Computed values

an isolated pair of neutral Na and Re atoms, lowest electronic state found, relative to the separate atoms
functional: scalar-relativistic r²SCAN
remark: not checked against measurements; lacks spin-orbit coupling, which matters here
interaction energy at a separation of 1.5 Å: 12.77 eV
interaction energy at a separation of 1.6 Å: 8.970 eV
interaction energy at a separation of 1.8 Å: 4.445 eV
interaction energy at a separation of 2 Å: 1.995 eV
interaction energy at a separation of 2.2 Å: 0.694 eV
interaction energy at a separation of 2.4 Å: 0.027 eV

a single Pt adatom on one layer of pseudomorphic Ag on Pt(111)
functional: PBEsol
remark: the added element's arrangement is assumed
d_min(adatom–Ag) at the saddle point of the lowest-energy hopping path: 2.56 angstrom
vertical distance above the clean surface's outermost atom at the saddle of the minimum-barrier hop: 1.98 angstrom
Bader charge in the transition state (TS) of the easiest hop: -0.32 e
unsigned Hirshfeld spin moment of the adatom in the transition state for the easiest hop: 0.00 μ_B

methyl-functionalized amorphous SiO2 (model of SiOCH) with 2.8 Si-CH3/nm² and 1.4 OH/nm², reaction Mo(CO)6 → Mo(CO)5* + CO, A = 1.45 nm² per cell
functional: HSE06-D3(BJ)//r²SCAN+rVV10
remark: r2SCAN+rVV10 missed its lab check on barriers; one patch of a glass that a learned potential made; the slab may have a lower form
activation barrier from the adsorbed state: 1.35 eV
apparent barrier (transition state vs. separated reactants): 0.64 eV

aqueous cleavage of the Ti-N bond of Ti(OOH)(OH)2-NHTi(OH)3 (a cluster model of titanium nitride in peroxide) by HF with H3O⁺, 3 extra explicit H2O, [preassociated etchant] = 1 M, via initial coordination of the entering group to the metal
functional: ωB97M-V/C-PCM//B3LYP-D4
remark: this method missed its lab check; rough, as its top isn't a saddle; the metal has fewer neighbors than in many solids, so may react far more easily than its film; the metal may hold too few waters; ωB97M-V's barriers on metals are below measured ones; forms with a further bridge, which can be much lower, were left out
ΔG‡(25 °C, largest rise from reactants or any earlier minimum): 17.6 kJ/mol
log10 of the per-bond transition state theory rate in s⁻¹ at 25 °C with 1 M preformed etchant complex: 9.7

the aqueous cleavage of the Si-N bond of Si(NH2)2F-NHSiH3 (a cluster model of silicon nitride) by H3PO4, 3 further explicit waters, etchant at 1 mol/L, associative path
functional: PBE0-D3(BJ)/SMD//B3LYP-D4
remark: this method missed its lab check; the change with temperature is unreliable; probably overstates the barrier, as another protonated group would leave first; ωB97M-V's Si-N barriers are far below those from measured etch rates
log₁₀(k_TST/s⁻¹) per bond (80 °C, [etchant] = 1 M): 8.5
log₁₀(k_TST/s⁻¹) per bond (160 °C, [etchant] = 1 M): 9.0

gaseous CF3CHF, name: 1,2,2,2-tetrafluoroethyl radical
functional: ωB97M-V//ωB97X-D3(BJ)
AIE: 9.54 eV
electron affinity (adiabatic): 1.51 eV

Ru(0001)-mediated conversion of Ru(acac)(CO)2* to Ru(CO)2* and acac*, acac: acetylacetonate
functional: RPBE//rev-vdW-DF2
activation energy (Ea) relative to the adsorbed reactant state: 0.85 eV

clean W(110), reaction [C6H5N]H* + HfCp2Cl2 → [C6H5N]Hf(C5H5)2Cl* + HCl (HfCp2Cl2 = dichlorobis(cyclopentadienyl)hafnium) at a full inhibitor layer of aniline (bound by aniline → C6H6N* + ½ H2; 2.0 per nm²), A = 1.48 nm² per cell
functional: r²SCAN+rVV10
remark: not checked against measurements; from a constrained structure, not a true saddle
apparent barrier (transition state vs. separated reactants): 0.01 eV
activation barrier from the adsorbed state: 1.05 eV

a-InGaZnO4 (cooling rate 270 K/ps), Ga atom (bonded to 4 O; 2.76 Å from the defect) at interstitial H (charge -1; as a hydroxyl; nearest metals Zn at 2.4 Å, Ga at 2.4 Å, Ga at 2.8 Å, Ga at 3.4 Å and Ga at 3.6 Å)
functional: r²SCAN
remark: such values missed their lab check; a learned potential made the glass; metals trap two of the electrons, and in HSE06 such forms are almost never as stable as charge +1; includes a lasting rearrangement of the glass
nuclear quadrupole coupling constant C_Q of ⁷¹Ga: -23.9 MHz
asymmetry ηQ of the quadrupole coupling tensor: 0.35

Si2N2O [Cmc21], N on O's site next to interstitial H, charge -1, spin 1/2, about Cs symmetry, nucleus: O with 2 Si at 1.62 Å, 3.44 Å from the atom with the most spin
functional: PBEsol on HSE06 geometries
remark: this charge is never the stable one
¹⁷O A_iso: -30.0 MHz
anisotropic ¹⁷O hyperfine coupling constant b (A∥ = a + 2b): -3.50 MHz
eQV_zz/h at the ¹⁷O nucleus: -5.01 MHz
∫(ρ↑ − ρ↓) dV over the atom's Voronoi cell: 0.064 electrons

a-Si3N4 with an areal density of 4.3 per nm² for NH2 and 4.3 per nm² for NH, reaction [C4H7O2]* + Ru(tmm)(CO)3 → [C4H7O2]Ru(tmm)(CO)2* + CO (Ru(tmm)(CO)3 = tricarbonyl(trimethylenemethane)ruthenium) at a full inhibitor layer of butanoic acid (bound by nPrCOOH + NH2* → C4H7O2* + NH3; 4.3 per nm²), less one molecule per cell,, supercell area 1.16 nm², p_gas = 10 Pa
functional: transition-state theory on HSE06-D3(BJ)//r²SCAN+rVV10
remark: not checked against measurements; an unconfirmed saddle; its edge-sharing tetrahedra may be unusually reactive; one patch of a glass that a learned potential made; the slab has a lower form; with estimated vibrations
Arrhenius parameter Ea for the rate constant from the adsorbed state at 250 °C: 2.22 eV
log10 of the surface reaction rate constant relative to the adsorbed state, k in s⁻¹, T = 250 °C: -7.9
log10 of the back-reaction rate constant in s⁻¹ at 250 °C: 9.7
base-10 logarithm of the reactive sticking coefficient, 250 °C: -20.7

W on Mo's site beside O on S's site in free-standing monolayer 2H-MoS2
functional: rev-vdW-DF2
remark: a lower bound, as the guest's own compounds aren't counted; not checked against measurements
formation energy in the neutral charge state (Mo-rich, bcc W and O2 gas as the W and O reservoirs): -2.59 eV
formation energy in the neutral charge state (S-rich, bcc W and O2 gas as the W and O reservoirs): -3.93 eV